First-principles data

[r²SCAN with HSE06 band edges] ordered Hf0.5Zr0.5O2 (P2_1), La-for-Hf substitution (LaHf), chemically ordered alloy (remark: less sure for a partly filled d or f shell; the host's gap may be too narrow; this method missed its lab check): transition level above valence band (+1/-1) = 0.87 eV, transition level below conduction band (+1/-1) = 4.84 eV
[r²SCAN+rVV10] bare W(110), reaction Mo(MeCp)(CO)2(NO) → O* + C8H7MoNO2* (Mo(MeCp)(CO)2(NO) = dicarbonyl(methylcyclopentadienyl)(nitrosyl)molybdenum) at a full inhibitor layer of acetylacetone (enol) (bound by Hacac → C5H7O2* + ½ H2; 2.7 per nm²), less one molecule per cell,, 1.48 nm² cell (remark: not checked against measurements; from a constrained structure, not a true saddle): transition-state energy (relative to the separated reactants) = -6.69 eV
[HSE06 ΔSCF on r²SCAN+rVV10 geometries] α-cristobalite SiO2 (101) with silanol number α_OH = 4.9 nm⁻² (single silanols), surface O atom (bonded to Si, and to Si of the adsorbate; 0.1 Å above the adsorbate-free surface's top heavy atom) beside the adsorbed product of the step O-Si(SiCl3)Cl2* + H2O → O-Si(SiCl3)Cl(OH)* + HCl (earlier: Si2Cl6 binds at O-H and loses Cl as HCl; SiCl3 = trichlorosilyl), θ = 0.61 nm⁻² (remark: its lab check passed, but had no case like this; the product may have lower forms): core-level O 1s binding energy (from the vacuum level of the adsorbate-free surface, calibrated to one measured line) = 538.06 eV, core-level O 1s binding-energy shift (relative to the substrate's own line) = 0.11 eV
[LDA] tetragonal (P42/nmc) ZrO2 with Lu on 18.8% of the cation sites and compensating vacancies on 4.69% of the O sites, stress-free, one quasi-random Zr26Lu6O61 cell (remark: the same calculation in r2SCAN+rVV10 missed its lab check; nearer to cubic than to tetragonal): mean static permittivity (at fixed strain) = 29.5, lowest principal static permittivity (at fixed strain) = 27.3, middle principal static permittivity (at fixed strain) = 29.2, highest principal static permittivity (at fixed strain) = 31.9
[a collision-limit estimate on ωB97M-V//PBE0-D3(BJ)] gas-phase reaction GaCl3(py) → GaCl3 + pyridine, py: pyridine (remark: not checked against measurements): log10 of an upper bound on the high-pressure rate constant in s⁻¹ (200 °C) = 2.0, log10 of an upper bound on the high-pressure rate constant in s⁻¹ (300 °C) = 4.8, log10 of an upper bound on the high-pressure rate constant in s⁻¹ (400 °C) = 6.7
[harmonic transition-state theory on RPBE//rev-vdW-DF2] Cl elimination from cyclo[CH(SiCl2)CHCHCHCH]* to give cyclo[CH(SiCl)CHCHCHCH]* + Cl* on the Si-terminated (011) face of IrSi (b < a < c): log10 of the forward rate constant in s⁻¹ (200 °C) = 9.3, log10 of the forward rate constant in s⁻¹ (300 °C) = 9.9, log10 of the forward rate constant in s⁻¹ (400 °C) = 10.4, log10 of the backward rate constant in s⁻¹ (300 °C, per site at unit coverages) = 8.2
[r²SCAN+rVV10] a-SiCN:H (39 at.% H, Si36N22C28H54), reaction Si-CH3 + H2S → Si-SH + CH4 of one molecule with one Si-CH3 bond, at the transition state for a single 1.88 Å bond selected for its low TS energy, attacked Si coordinated by 1 N and 3 C, leaving C by 3 H and 1 Si at 106°, 112° and 116° to that bond (remark: the glass is a bond-switching model): imaginary wavenumber with the rest of the glass held still = 210 cm-1, distance from the attacked Si to the leaving C = 2.35 Å, distance from the attacked Si to the molecule's S = 3.49 Å, distance from the molecule's S to the transferred H = 2.06 Å, distance from the leaving C to the transferred H = 1.18 Å
[HSE06 (relaxed in HSE06)] self-trapped-hole peroxide center with net charge +2 in amorphous Ga-Zn mixed oxide ([Ga]:[Zn] = 1:5), on atoms within a few Å of an O site at the VBM, initial O–Zn bond lengths 1.91, 1.92, 2.06 and 2.08 Å (remark: a learned potential made the glass; not checked against measurements, and a related check on crystals missed; one site in one model; a lower form of another sort isn't counted): effective correlation energy U = -0.45 eV
[BEEF-vdW + harmonic transition-state theory on rescaled rev-vdW-DF2 geometries and vibrations] migration of the O atom deeper into tetragonal MoSi2 at its Si-terminated (112) surface, most weakly bound O adatom at a coverage of 4.8 atoms/nm² (4 per cell), the rest remaining adsorbed, from its most stable surface site to its most stable subsurface site within 2.15 Å of the surface (remark: not checked against measurements; a lower route may have been missed): log10 of the rate constant in s⁻¹ (200 °C) = -15.1, log10 of the rate constant in s⁻¹ (300 °C) = -10.2, log10 of the rate constant in s⁻¹ (400 °C) = -6.7
[HSE06] β-trisilicon tetranitride, pair made of a P-for-Si substitution and a B-for-Si substitution (PSi–BSi), charge +1, spin 1/2, about C1 symmetry, nucleus: N with 3 Si at 1.74 to 1.75 Å, 2.77 Å from the atom with the most spin: principal ¹⁴N hyperfine value (smallest in size) = 2.05 MHz, principal ¹⁴N hyperfine value (middle in size) = 2.05 MHz, principal ¹⁴N hyperfine value (largest in size) = 19.6 MHz, core-polarization part of the isotropic ¹⁴N hyperfine coupling = -5.67 MHz
[r²SCAN+rVV10] 8-layer stack of BN in Ab Bc Ca Ab Bc Ca Ab Bc stacking, atomic planes listed from the bottom, A/B/C for anions and a/b/c for cations (remark: not checked against measurements): mean electrostatic potential at layer 8's atoms minus layer 7's (from the bottom) = 93.8 mV, electron transfer upward from layer 7 to layer 8 = -2.94 ×10¹² cm⁻²
[harmonic transition-state theory on r²SCAN+rVV10//rev-vdW-DF2] NiCl2* ⟶ NiCl* + Cl* at the Ni-terminated (100) facet of δ-phase Ni2Si (lattice constants b < a < c) (remark: the same calculation in rev-vdW-DF2 missed its lab check on barriers): log10 of the forward rate constant in s⁻¹ (200 °C) = 10.4, log10 of the forward rate constant in s⁻¹ (300 °C) = 10.8, log10 of the forward rate constant in s⁻¹ (400 °C) = 11.1, log10 of the backward rate constant in s⁻¹ (300 °C, per site at unit coverages) = 8.7, log10 of the reaction probability per collision from the gas (300 °C) = 0.0
[scalar-relativistic r²SCAN] two-atom system of uncharged H and Br in free space, spin-polarized (unrestricted), lowest state found: net number of unpaired spins (1.2 Å apart) = 0.00
[HSE06 on r²SCAN geometries] InGaZnO4 in a low-density amorphous state at 4.75 g/cm³, Ga atom (bonded to 4 O at 1.82 to 1.89 Å) (the higher in coupling of 2 such), pristine, quenched model 5 (remark: such values missed their lab check; a learned potential made the glass): quadrupole coupling C_Q of ⁷¹Ga = 23.8 MHz
[optB88-vdW//rev-vdW-DF2] decomposition of CH2CCHC(CH2)O* into CH2CCHCCH2* and O* over Ni/Si-terminated NiSi(010) (lattice constants ordered b < a < c) (remark: not checked against measurements): reaction energy (each species adsorbed separately) = -0.99 eV
[r²SCAN] N on O's site in amorphous Ga-Zn oxide (Ga:Zn = 5:1), at an O site originally bonded to Ga at 1.82 Å, Ga at 1.84 Å, Ga at 1.95 Å (remark: a learned potential made the glass; not checked against measurements, and a related check on crystals missed; the RPA puts such levels lower in energy; one site in one model; may include the glass's own relaxation; includes a lasting rearrangement of the glass): transition level below conduction band (+1/-1) = 0.52 eV